In3Ga3N4Sb2 [P3m1] was studied in DFT (r2SCAN), where its formation energy equals -0.04 eV per atom.